First-principles data

Ga2AgS4 (space group P-42m) / r2SCAN meta-GGA / Ag-site Vzz: -4.42 ×10²¹ V/m² / asymmetry parameter η of the Ag EFG tensor: 0.00 / Ga-site Vzz: 1.25 ×10²¹ V/m² / asymmetry parameter η of the Ga EFG tensor: 0.21 / magnitude of e²qQ/h at the Ga site: 5.17 MHz / position of the highest-frequency peak in the gallium NQR spectrum: 2.60 MHz